Computed values

* a C dangling bond (backed by three Si) near the interface of SiO2 on the polar faces of 4H-SiC, 0.8 Å into the 4H-SiC from interface 2, the C face, (000-1), of 4H-SiC against SiO2, total charge -1, reaction: C-H + H in a bond of the channel → bare C + H2: DFT-r2SCAN (remark: one path at one site in one model; the bonds that change differ from those named; an end point may not be fully relaxed; a higher saddle may be missing; more than one step, with one saddle converged; the path dips below its end; the reactants have a lower arrangement; only H's modes are counted, with one too many at the saddle; the same calculation in HSE06 missed its lab check) zero-point energy of the transition state minus that of the reactant state, with hydrogen 0.010 eV, zero-point vibrational energy (ZPVE) correction to the forward barrier height, deuterium case 0.007 eV, ZPE correction to the reverse activation energy (H) 0.259 eV, zero-point energy correction to the reverse barrier for deuterium 0.183 eV, zero-point energy correction to the reaction energy, with hydrogen -0.249 eV, reaction ZPE change, products minus reactants, with D -0.176 eV
* O-vacancy defect near the interface between Si4O5N2 and Si(001), 4.7 Å into the amorphous Si4O5N2 from interface 1, total charge 0, reaction: among the atoms of Si-Si + H2O, a step that breaks O-H and forms Si-H: DFT-r2SCAN (remark: one path at one site in one model; a more direct path may be much lower; may include a change elsewhere in the stack; only H's modes are counted, with one too many at the saddle; not checked against measurements) zero-point energy of the transition state minus that of the reactant state, with hydrogen -0.033 eV, zero-point vibrational energy (ZPVE) correction to the forward barrier height, deuterium case -0.024 eV, ZPE correction to the reverse activation energy (H) 0.038 eV, zero-point energy correction to the reverse barrier for deuterium 0.027 eV, zero-point energy correction to the reaction energy, with hydrogen -0.071 eV, reaction ZPE change, products minus reactants, with D -0.050 eV
* silicon dangling bond with two O back-bonds and one Si back-bond near the SiO2/Si(111) interface, 1.4 Å into the amorphous SiO2 from interface 1, total charge 0, reaction: Si• + NH3 → Si-NH2 + H: DFT-r2SCAN (remark: one path at one site in one model; the released atom ends up bonded, not free; an end point may not be fully relaxed; more than one step, with one saddle converged; the path dips below its end; only H's modes are counted, with one too many at the saddle; not checked against measurements) zero-point energy of the transition state minus that of the reactant state, with hydrogen -0.005 eV, zero-point vibrational energy (ZPVE) correction to the forward barrier height, deuterium case -0.004 eV, ZPE correction to the reverse activation energy (H) 0.152 eV, zero-point energy correction to the reverse barrier for deuterium 0.107 eV, zero-point energy correction to the reaction energy, with hydrogen -0.157 eV, reaction ZPE change, products minus reactants, with D -0.111 eV
* Si DB backed by three N atoms near the interface of Si3N4 with the polar faces of Al0.25Ga0.75N, 5.1 Å into the amorphous Si3N4 from interface 2, the N face, (000-1), of Al0.25Ga0.75N against Si3N4, total charge +1, reaction: Si-H + H on an anion → bare Si + H2: DFT-r2SCAN (remark: one path at one site in one model; the H2 is bound to the site; the reactants have a lower arrangement; only H's modes are counted; not checked against measurements) zero-point energy of the transition state minus that of the reactant state, with hydrogen -0.152 eV, zero-point vibrational energy (ZPVE) correction to the forward barrier height, deuterium case -0.107 eV, ZPE correction to the reverse activation energy (H) 0.019 eV, zero-point energy correction to the reverse barrier for deuterium 0.014 eV, zero-point energy correction to the reaction energy, with hydrogen -0.171 eV, reaction ZPE change, products minus reactants, with D -0.121 eV
* near-interface regular Ge-Ge bond in GeO2 on Ge(001), 1.1 Å into the Ge from interface 1, total charge +1, reaction: Ge-H-Ge → Ge-Ge + H on a nearby anion: DFT-r2SCAN (remark: one path at one site in one model; more than one step, with one saddle converged; the products have a lower arrangement; only H's modes are counted; not checked against measurements) zero-point energy of the transition state minus that of the reactant state, with hydrogen -0.082 eV, zero-point vibrational energy (ZPVE) correction to the forward barrier height, deuterium case -0.058 eV, ZPE correction to the reverse activation energy (H) -0.198 eV, zero-point energy correction to the reverse barrier for deuterium -0.140 eV, zero-point energy correction to the reaction energy, with hydrogen 0.116 eV, reaction ZPE change, products minus reactants, with D 0.082 eV
* host-network oxygen near the interface of a-In3GaZn2O8 covered by a-HfO2, 1.7 Å into the amorphous In3GaZn2O8 from interface 1, total charge +1, reaction: O-H → H on another O, sought towards the channel's middle: DFT-r2SCAN (remark: one path at one site in one model; the products have a lower arrangement; only H's modes are counted; not checked against measurements) zero-point energy of the transition state minus that of the reactant state, with hydrogen -0.118 eV, zero-point vibrational energy (ZPVE) correction to the forward barrier height, deuterium case -0.083 eV, ZPE correction to the reverse activation energy (H) -0.145 eV, zero-point energy correction to the reverse barrier for deuterium -0.103 eV, zero-point energy correction to the reaction energy, with hydrogen 0.028 eV, reaction ZPE change, products minus reactants, with D 0.019 eV
* O vacancy near the amorphous HfO2/amorphous In2O3 interface, 1.7 Å into the amorphous HfO2 from interface 2, total charge 0, reaction: the O vacancy + H2 → 2 H on its cations: DFT-r2SCAN (remark: one path at one site in one model; may include a change elsewhere in the stack; only H's modes are counted; not checked against measurements) zero-point energy of the transition state minus that of the reactant state, with hydrogen -0.165 eV, zero-point vibrational energy (ZPVE) correction to the forward barrier height, deuterium case -0.117 eV, ZPE correction to the reverse activation energy (H) -0.107 eV, zero-point energy correction to the reverse barrier for deuterium -0.076 eV, zero-point energy correction to the reaction energy, with hydrogen -0.058 eV, reaction ZPE change, products minus reactants, with D -0.041 eV
* a Si dangling bond (backed by three Si) near the interface of HfO2 on Si(001), 0.6 Å into the Si from interface 1, the upper (001) face of Si against HfO2, total charge +1, reaction: among the atoms of Si-H + H on an anion, a step that breaks Si-H and O-H and forms Si-H and O-H: DFT-r2SCAN (remark: one path at one site in one model; a more direct path may be much lower; the end is hardly a minimum; the reactants have a lower arrangement; the end differs between HSE06 and r2SCAN; only H's modes are counted; the same calculation in HSE06 missed its lab check) zero-point energy of the transition state minus that of the reactant state, with hydrogen -0.162 eV, zero-point vibrational energy (ZPVE) correction to the forward barrier height, deuterium case -0.115 eV, ZPE correction to the reverse activation energy (H) -0.016 eV, zero-point energy correction to the reverse barrier for deuterium -0.011 eV, zero-point energy correction to the reaction energy, with hydrogen -0.147 eV, reaction ZPE change, products minus reactants, with D -0.104 eV
* near-interface regular Si–O bond, a-SiO2 on a-InGaZnO4, 0.4 Å into the amorphous InGaZnO4 from interface 1, total charge 0, reaction: Si-O + H2 → Si-H + H-O: DFT-r2SCAN (remark: one path at one site in one model; only H's modes are counted; not checked against measurements) zero-point energy of the transition state minus that of the reactant state, with hydrogen -0.014 eV, zero-point vibrational energy (ZPVE) correction to the forward barrier height, deuterium case -0.010 eV, ZPE correction to the reverse activation energy (H) -0.121 eV, zero-point energy correction to the reverse barrier for deuterium -0.085 eV, zero-point energy correction to the reaction energy, with hydrogen 0.107 eV, reaction ZPE change, products minus reactants, with D 0.076 eV
* oxygen vacancy (V_O) close to the interface of ZnO(11-20) with amorphous Al2O3, 5.5 Å into the ZnO from interface 1, total charge +1, reaction: H in the O vacancy → the vacancy + H on a nearby anion: DFT-r2SCAN (remark: one path at one site in one model; the products have a lower arrangement; only H's modes are counted; not checked against measurements) zero-point energy of the transition state minus that of the reactant state, with hydrogen -0.022 eV, zero-point vibrational energy (ZPVE) correction to the forward barrier height, deuterium case -0.015 eV, ZPE correction to the reverse activation energy (H) -0.160 eV, zero-point energy correction to the reverse barrier for deuterium -0.113 eV, zero-point energy correction to the reaction energy, with hydrogen 0.138 eV, reaction ZPE change, products minus reactants, with D 0.098 eV
* host-network oxygen near the interface of a-InGa3Zn2O8 covered by a-Al2O3, 2.4 Å into the amorphous InGa3Zn2O8 from interface 1, total charge +1, reaction: O-H → H on another O, sought towards the channel's middle: DFT-r2SCAN (remark: one path at one site in one model; the start is hardly a minimum; only H's modes are counted, with one too many at the saddle; not checked against measurements) zero-point energy of the transition state minus that of the reactant state, with hydrogen -0.089 eV, zero-point vibrational energy (ZPVE) correction to the forward barrier height, deuterium case -0.063 eV, ZPE correction to the reverse activation energy (H) -0.107 eV, zero-point energy correction to the reverse barrier for deuterium -0.076 eV, zero-point energy correction to the reaction energy, with hydrogen 0.018 eV, reaction ZPE change, products minus reactants, with D 0.013 eV
* O vacancy near the interface of an amorphous HfO2 layer on a WSe2 monolayer, 2.0 Å into the amorphous HfO2 from interface 1, total charge +1, reaction: H in the O vacancy → the vacancy + H on a nearby anion: r2SCAN+rVV10 (remark: one path at one site in one model; only H's modes are counted; not checked against measurements) zero-point energy of the transition state minus that of the reactant state, with hydrogen -0.035 eV, zero-point vibrational energy (ZPVE) correction to the forward barrier height, deuterium case -0.025 eV, ZPE correction to the reverse activation energy (H) -0.169 eV, zero-point energy correction to the reverse barrier for deuterium -0.119 eV, zero-point energy correction to the reaction energy, with hydrogen 0.133 eV, reaction ZPE change, products minus reactants, with D 0.094 eV